At the r2SCAN+rVV10 level, the band of the antisymmetric Si-N stretch of N bonded to Hf and two Si (one mode per cell) at the reacting site after the step N-HfCl3* + NH3 → N-HfCl2(NH2)* + HCl (earlier: HfCl4 binds at N-H and loses Cl as HCl) on β-phase Si3N4 (0001) surface with areal densities of 6.0 NH2/nm² and 6.0 NH/nm² (1.5 nm² supercell) (remark: such values missed their lab check in r2SCAN+rVV10; the product may have lower forms) shows a harmonic wavenumber of 1065 cm-1 and a harmonic wavenumber with D in place of H of 1064 cm-1.
According to transition-state theory with Eckart tunneling on r2SCAN-D4//ωB97X-D3(BJ), RuCl2(CO)2 + HCl → RuHCl3(CO)2 (gas phase, oxidative addition) (remark: the same calculation in ωB97M-V missed its lab check on rates; may be far slower at low pressure) has a log10 of the rate constant in cm³ molecule⁻¹ s⁻¹ (100 °C, high-pressure limit) of -21.6, a log10 of the rate constant in cm³ molecule⁻¹ s⁻¹ (200 °C, high-pressure limit) of -19.8, a log10 of the rate constant in cm³ molecule⁻¹ s⁻¹ (300 °C, high-pressure limit) of -18.6 and a log10 of the rate constant in cm³ molecule⁻¹ s⁻¹ (400 °C, high-pressure limit) of -17.7.
At the DFT-PBEsol level, Cl substituting for Si at the Σ11 (113)[1-10] symmetric tilt grain boundary in fluorite CoSi2 (one solute atom per 0.94 nm²) (remark: not checked against measurements; the fracture surfaces are metastable) shows a Rice-Wang change in the work of separation per solute atom (negative if embrittling) (solute left where the cleavage finds it) of -3.15 eV.
At the DFT-r2SCAN level, interstitial Mo in Mo3Al [Pm-3n] (in an open site, not as a dumbbell, lowest such form found) shows a relaxation volume (128-site supercell) of 25.9 Å³.
According to r2SCAN-D4//ωB97X-D3(BJ), the gas-phase dissociative electron attachment e⁻ + AlCl2(StBu) → AlCl(StBu) + Cl⁻ (remark: not checked against measurements) has a thermochemical threshold energy at 0 K of 1.32 eV.
At the DFT-r2SCAN level, Sb replacing Ni (Sb_Ni) in orthorhombic NiSi [Pnma] shows a relaxation volume (192-site supercell) of 18.6 Å³, a distance from the defect atom to the nearest Si atom of 2.56 Å, a displacement of the Sb defect atom from the center of its site of 0.07 Å and a Bader charge of the Sb defect atom of 0.02 e.
According to r2SCAN + T-matrix and Boltzmann transport, W on B's site in zinc-blende BP [F-43m] (charge +1, 2 unpaired electrons, no free-carrier scattering, 1e20 defects/cm³) (remark: this method missed its lab check on dopants that give free carriers; leaves out scattering by the defect's spin or reorientation) has a lattice thermal conductivity at 300 K (free paths limited by boundaries to 20 nm) of 24.6 W/(m K), a lattice thermal conductivity at 300 K (free paths limited by boundaries to 100 nm) of 49.9 W/(m K) and a lattice thermal conductivity at 300 K (free paths limited by boundaries to 1000 nm) of 73.1 W/(m K).
According to optB88-vdW//rev-vdW-DF2, the reaction Al(N(CH3)2)2(CH3)* → Al(N(CH3)2)(CH3)* + N(CH3)2* on Al-terminated Al3Ta(110) (remark: the same calculation in rev-vdW-DF2 missed its lab check) has an activation barrier from the adsorbed reactant of 0.88 eV and an energy of the transition state relative to the gas-phase reactant of -2.02 eV.